DFT results

underdense amorphous InGaZnO₄ of density 5.24 g/cm³, Ga atom (bonded to 5 O; 2.90 Å from the defect) at an O vacancy holding two H (charge +2; as one H on metal and a hydroxyl; the missing O was bonded to 2 In and 2 Zn; nearest metals In at 2.0 Å, In at 2.2 Å, Zn at 2.2 Å, Zn at 2.3 Å and Ga at 3.4 Å)
functional: DFT (r2SCAN)
remark: not checked against measurements; a learned potential made the glass; without the cell's charged background, about 0.2 eV higher per unit of positive charge; with the core hole its sign may differ
initial-state ΔBE(Ga 1s) vs. the Ga mean in the defect-free film: 0.05 eV
initial-state Ga 1s core-level binding energy shift relative to the same atom in the defect-free structure: 0.17 eV